Computed values

r²SCAN predicts that Ti₂Cu₃Si (P6₃/mmc, No. 194) has an elastic constant C13 of 90.94 GPa, an elastic constant C33 of 294.3 GPa, an elastic constant C44 of 90.71 GPa, a maximum spin magnetic moment on a single atom of 1.095 μB, a νH of 0.254 and a polycrystalline longitudinal sound velocity of 6.600 km/s.
PBEsol predicts that CsGeBiBr₆ (P312, No. 149) has an elastic constant C13 of 8.86 GPa, an elastic constant C33 of 10.61 GPa, an elastic constant C44 of 4.82 GPa and a νH of 0.357.
r²SCAN gives FeIrPt₆ (I4/mmm, No. 139) an elastic constant C13 of 206.3 GPa, an elastic constant C33 of 369.7 GPa, an elastic constant C44 of 107.8 GPa, a maximum spin magnetic moment on a single atom of 3.559 μB, a νH of 0.334 and a polycrystalline longitudinal sound velocity of 4.495 km/s.
PBEsol gives Fe₃As (P6₃/mmc, No. 194) an elastic constant C13 of 93.09 GPa, an elastic constant C33 of 250.5 GPa, an elastic constant C44 of 22.54 GPa, a maximum spin magnetic moment on a single atom of 2.015 μB, a νH of 0.373 and a polycrystalline longitudinal sound velocity of 4.808 km/s.
HSE06 predicts that MnAuZn₆ (P4/mmm, No. 123) has an elastic constant C13 of 79.91 GPa, an elastic constant C33 of 105.7 GPa, an elastic constant C44 of 56.28 GPa, a maximum spin magnetic moment on a single atom of 4.194 μB and a νH of 0.336.
PBEsol predicts that LaMn12 (I4/mmm) (remark: doubtful) has an elastic constant C13 of 136.1 GPa, an elastic constant C33 of 253.2 GPa, an elastic constant C44 of 82.83 GPa, a maximum spin magnetic moment on a single atom of 1.260 μB and a νH of 0.312.
PBEsol gives Fe₃Ga₂ (R3̄m, No. 166) an elastic constant C13 of 54.91 GPa, an elastic constant C33 of 245.2 GPa, an elastic constant C44 of 25.07 GPa, a maximum spin magnetic moment on a single atom of 1.910 μB, a νH of 0.402 and a polycrystalline longitudinal sound velocity of 4.818 km/s.
Hartree-Fock predicts that NaLaTl₂I₆ (R3, No. 146) has an elastic constant C13 of 4.59 GPa, an elastic constant C33 of 10.27 GPa, an elastic constant C44 of 2.83 GPa and a νH of 0.329.
PBEsol gives AlHfNbO6 (P42nm) an elastic constant C13 of 144.9 GPa, an elastic constant C33 of 475.8 GPa, an elastic constant C44 of 110.9 GPa, a νH of 0.282, a polycrystalline longitudinal sound velocity of 7.449 km/s and a transverse wave speed cT in a polycrystalline solid of 4.101 km/s.
PBEsol gives CaMg₂S₃ (P3̄m1, No. 164) an elastic constant C13 of 41.88 GPa, an elastic constant C33 of 133.7 GPa, an elastic constant C44 of 49.87 GPa, a νH of 0.231, a polycrystalline longitudinal sound velocity of 7.064 km/s and a transverse wave speed cT in a polycrystalline solid of 4.177 km/s.
PBEsol gives CoPt₄Ni₄ (I4/mmm, No. 139) an elastic constant C13 of 195.1 GPa, an elastic constant C33 of 315.6 GPa, an elastic constant C44 of 127.5 GPa, a maximum spin magnetic moment on a single atom of 1.821 μB, a νH of 0.326 and a polycrystalline longitudinal sound velocity of 4.870 km/s.
PBEsol predicts that La₃CoGa₃Ge₂ (P6̄2m, No. 189) has an elastic constant C13 of 57.00 GPa, an elastic constant C33 of 148.4 GPa, an elastic constant C44 of 66.72 GPa, a maximum spin magnetic moment on a single atom of 0.207 μB, a νH of 0.261 and a polycrystalline longitudinal sound velocity of 4.295 km/s.
PBEsol gives Fr₂MgF₄ (I4/mmm, No. 139) an elastic constant C13 of 17.55 GPa, an elastic constant C33 of 36.05 GPa, an elastic constant C44 of 10.40 GPa, a νH of 0.281, a polycrystalline longitudinal sound velocity of 2.775 km/s and a transverse wave speed cT in a polycrystalline solid of 1.533 km/s.
PBEsol gives Pt₄PdNi₅ (P4/mmm, No. 123) an elastic constant C13 of 195.3 GPa, an elastic constant C33 of 300.0 GPa, an elastic constant C44 of 133.8 GPa, a maximum spin magnetic moment on a single atom of 0.748 μB, a νH of 0.317 and a polycrystalline longitudinal sound velocity of 4.962 km/s.
PBEsol gives GaB3N3P (P3m1) an elastic constant C13 of 84.01 GPa, an elastic constant C33 of 666.0 GPa, an elastic constant C44 of 144.1 GPa, a νH of 0.217, an empirically estimated Vickers hardness of 24.73 GPa and a polycrystalline longitudinal sound velocity of 10.39 km/s.
PBEsol predicts that NiAgCu₃ (R3m, No. 160) has an elastic constant C13 of 105.1 GPa, an elastic constant C33 of 269.9 GPa, an elastic constant C44 of 48.34 GPa, a maximum spin magnetic moment on a single atom of 0.180 μB, a νH of 0.343 and a polycrystalline longitudinal sound velocity of 4.999 km/s.
rVV10 gives SiBi₄Te₇ (P3̄m1, No. 164) an elastic constant C13 of 24.25 GPa, an elastic constant C33 of 46.26 GPa, an elastic constant C44 of 27.76 GPa and a νH of 0.244.
PBEsol gives Ce₂InGe₂ (P4/mbm, No. 127) an elastic constant C13 of 58.51 GPa, an elastic constant C33 of 131.4 GPa, an elastic constant C44 of 69.82 GPa, a maximum spin magnetic moment on a single atom of 0.565 μB, a νH of 0.242 and a polycrystalline longitudinal sound velocity of 4.134 km/s.
PBEsol gives Co₄Cu₃ (R3̄m, No. 166) an elastic constant C13 of 109.0 GPa, an elastic constant C33 of 368.1 GPa, an elastic constant C44 of 71.67 GPa, a maximum spin magnetic moment on a single atom of 1.644 μB, a νH of 0.306 and a polycrystalline longitudinal sound velocity of 5.884 km/s.
PBEsol gives Sc5CoNi4 (P4/mmm) an elastic constant C13 of 84.19 GPa, an elastic constant C33 of 192.0 GPa, an elastic constant C44 of 54.72 GPa, a maximum spin magnetic moment on a single atom of 0.459 μB, a νH of 0.301 and a polycrystalline longitudinal sound velocity of 5.838 km/s.
PBEsol gives YTi2Ga2 (I4/mmm) an elastic constant C13 of 69.33 GPa, an elastic constant C33 of 188.9 GPa, an elastic constant C44 of 71.76 GPa, a maximum spin magnetic moment on a single atom of 0.508 μB and a νH of 0.289.
PBEsol gives IrCo₁₀Ni₃ (P3m1, No. 156) an elastic constant C13 of 135.4 GPa, an elastic constant C33 of 448.0 GPa, an elastic constant C44 of 99.63 GPa, a maximum spin magnetic moment on a single atom of 1.768 μB and a νH of 0.296.
PBEsol gives Rb₂CdSnTe₄ (I4̄2m, No. 121) an elastic constant C13 of 8.28 GPa, an elastic constant C33 of 44.51 GPa, an elastic constant C44 of 7.55 GPa, a νH of 0.270, a polycrystalline longitudinal sound velocity of 2.375 km/s and a transverse wave speed cT in a polycrystalline solid of 1.333 km/s.
PBEsol predicts that HgZn₅Se₂Te₄ (P3, No. 143) has an elastic constant C13 of 30.50 GPa, an elastic constant C33 of 100.8 GPa, an elastic constant C44 of 18.45 GPa and a νH of 0.312.